Simulation summary

Calculations on a film of W on AlAs(110) with r²SCAN with HSE06 band edges (remark: this method failed a lab check: a barrier's change between two contacts on one III–V crystal; this method failed a lab check: a barrier's change between two nitrides or other such compounds on Si or Ge) yield a barrier height Φ_Bn of 0.58 eV and a barrier height Φ_Bp of 1.42 eV. Calculations on K(100) on top of YTaO4(001) with r²SCAN+rVV10 with HSE06 band edges (remark: this method failed a lab check: a barrier's change between two metals on one substrate) yield a barrier height Φ_Bn of 0.33 eV and a barrier height Φ_Bp of 5.31 eV. With r²SCAN with HSE06 band edges, we obtain for Eu on AlP(001) (remark: this method failed a lab check: a barrier's change between two contacts on one III–V crystal; this method failed a lab check: a barrier's change between two nitrides or other such compounds on Si or Ge) a barrier height Φ_Bn of 0.30 eV and a barrier height Φ_Bp of 1.96 eV. With r²SCAN+rVV10 with HSE06 band edges, we obtain for TmIn3(100) on top of SrCO3(101) (remark: this method failed a lab check: a barrier's change between two metals on one substrate; 4f levels left out) a barrier height Φ_Bn of 1.18 eV and a barrier height Φ_Bp of 5.22 eV. Calculations on F interstitial at the TiSi(001)/Si(111) interface (1.95×10¹⁴ per cm²) with HSE06 (remark: another sort of site lies lower; an idealized interface; the same calculation in r2SCAN failed its lab check) yield an electron barrier height of 0.07 eV and a hole Schottky barrier height of 1.08 eV. With r²SCAN+rVV10 with HSE06 band edges, we obtain for Sc2C(0001) on top of rhombohedral Ga2O3(0001) (remark: this method failed a lab check: a barrier's change between two metals on one substrate) a barrier height Φ_Bn of -0.71 eV and a barrier height Φ_Bp of 5.34 eV. Calculations on amorphous P0.7La0.3O2.2 on 4H-SiC with r²SCAN with hybrid band edges (remark: a learned potential made the glass; this method failed a lab check: barrier for electrons) yield a conduction band offset (insulator minus the semiconductor) of 3.578 eV. Calculations on a film of SrSi on AlGaAs2(001) with r²SCAN with HSE06 band edges (remark: this method failed its lab check) yield a barrier height Φ_Bn of 1.04 eV and a barrier height Φ_Bp of 0.70 eV. With r²SCAN with hybrid band edges, we obtain for amorphous SixTi1−xO2 (x = 0.8) on GaN (remark: a learned potential made the glass; this method failed a lab check: barrier for electrons) a conduction band offset (insulator minus the semiconductor) of 2.216 eV. With r²SCAN with HSE06 band edges, we obtain for a film of WB on β-Ga2O3(001) (remark: this method failed its lab check) a barrier height Φ_Bn of 1.19 eV and a barrier height Φ_Bp of 2.99 eV. With r²SCAN+rVV10 with HSE06 band edges, we obtain for Pm-3m PrHg(100) on P-43m Cu3TaTe4(100) (remark: this method failed a lab check: a barrier's change between two metals on one substrate; 4f levels left out) a barrier height Φ_Bn of 0.56 eV and a barrier height Φ_Bp of 1.07 eV. With r²SCAN with HSE06 band edges, we obtain for a film of Ta5As4 on ZnO(10-10) (remark: this method failed its lab check) a barrier height Φ_Bn of -0.06 eV and a barrier height Φ_Bp of 2.55 eV. Calculations on Ti2GaN(0001) on top of hexagonal CdS(10-10) with r²SCAN+rVV10 with HSE06 band edges (remark: this method failed a lab check: a barrier's change between two metals on one substrate) yield a barrier height Φ_Bn of 0.44 eV and a barrier height Φ_Bp of 1.75 eV. Calculations on Ni3Si(110) on top of KNbO3(010) with r²SCAN+rVV10 with HSE06 band edges (remark: this method failed a lab check: a barrier's change between two metals on one substrate) yield a barrier height Φ_Bn of -0.10 eV and a barrier height Φ_Bp of 3.39 eV. Calculations on amorphous Ga2Si2O7 on InGaAs2 with r²SCAN with hybrid band edges (remark: a learned potential made the glass; this method failed its lab check) yield a conduction band offset (insulator minus the semiconductor) of 2.518 eV and a valence band offset (barrier for holes from the semiconductor into the insulator) of 3.799 eV. Calculations on Fm-3m ZrN(100) on Pnma CaSc2O4(001) with r²SCAN+rVV10 with HSE06 band edges (remark: this method failed a lab check: a barrier's change between two metals on one substrate) yield a barrier height Φ_Bn of 0.43 eV and a barrier height Φ_Bp of 4.76 eV. With r²SCAN with HSE06 band edges, we obtain for a film of GdSi on AlP(001) (remark: this method failed a lab check: a barrier's change between two contacts on one III–V crystal; this method failed a lab check: a barrier's change between two nitrides or other such compounds on Si or Ge; 4f levels left out) a barrier height Φ_Bn of 0.25 eV and a barrier height Φ_Bp of 2.01 eV. Calculations on a film of TiAl on ZnO(10-10) with r²SCAN with HSE06 band edges (remark: this method failed its lab check) yield a barrier height Φ_Bn of -0.33 eV and a barrier height Φ_Bp of 2.83 eV. Calculations on a film of YGa on GaAs(110) with r²SCAN with HSE06 band edges (remark: this method failed its lab check) yield a barrier height Φ_Bn of 0.22 eV and a barrier height Φ_Bp of 1.01 eV. Calculations on a film of WGe2 on InGaAs2(001) with r²SCAN with HSE06 band edges (remark: this method failed a lab check: a barrier's change between two contacts on one III–V crystal; this method failed a lab check: a barrier's change between two nitrides or other such compounds on Si or Ge) yield a barrier height Φ_Bn of 0.03 eV and a barrier height Φ_Bp of 0.49 eV. With r2SCAN, we obtain for the PtSi/Si interface with PtSi(001) ∥ Si(001) (remark: an idealized interface; this method failed its lab check) an electron barrier height of 0.75 eV and a hole Schottky barrier height of 0.03 eV. With r²SCAN+rVV10 with HSE06 band edges, we obtain for a Cu(111) coating on X1 oxyorthosilicate-structured La2SiO5(−101) a barrier height Φ_Bn of 2.88 eV. Calculations on a film of LaRu2 on ZnO(10-10) with r²SCAN with HSE06 band edges (remark: this method failed its lab check) yield a barrier height Φ_Bn of -0.47 eV and a barrier height Φ_Bp of 2.97 eV. Calculations on a film of V3Rh on CdSe(10-10) with r²SCAN with HSE06 band edges (remark: this method failed its lab check) yield a barrier height Φ_Bn of -0.37 eV and a barrier height Φ_Bp of 1.79 eV. Calculations on MnPt(110) on top of InSb(110) with r²SCAN+rVV10 with HSE06 band edges (remark: this method failed a lab check: a barrier's change between two metals on one substrate) yield a barrier height Φ_Bn of -0.24 eV and a barrier height Φ_Bp of 0.33 eV. With r²SCAN with HSE06 band edges, we obtain for a film of VAu2 on AlGaAs2(110) (remark: this method failed its lab check) a barrier height Φ_Bn of 1.01 eV and a barrier height Φ_Bp of 0.73 eV. With r²SCAN+rVV10 with HSE06 band edges, we obtain for a Ca(111) coating on rock salt-structured KBr(001) a barrier height Φ_Bn of 0.80 eV. Calculations on a film of Hf2Ga on 4H-SiC(000-1) with r²SCAN with HSE06 band edges (remark: this method failed its lab check) yield a barrier height Φ_Bn of 0.38 eV and a barrier height Φ_Bp of 2.76 eV. Calculations on Zr5Si3 on AlAs(001) with r²SCAN with HSE06 band edges (remark: this method failed a lab check: a barrier's change between two contacts on one III–V crystal; this method failed a lab check: a barrier's change between two nitrides or other such compounds on Si or Ge) yield a barrier height Φ_Bn of 0.59 eV and a barrier height Φ_Bp of 1.40 eV. With r²SCAN+rVV10 with HSE06 band edges, we obtain for a Ta(110) coating on lithium niobate-structured LiTaO3(11−20) a barrier height Φ_Bn of 1.18 eV. Calculations on LaZn4 on AlN(10-10) with r²SCAN with HSE06 band edges (remark: this method failed its lab check) yield a barrier height Φ_Bn of 2.36 eV and a barrier height Φ_Bp of 3.25 eV. Calculations on a film of VRh3 on AlGaN2(10-10) with r²SCAN with HSE06 band edges (remark: this method failed its lab check) yield a barrier height Φ_Bn of 2.22 eV and a barrier height Φ_Bp of 1.96 eV.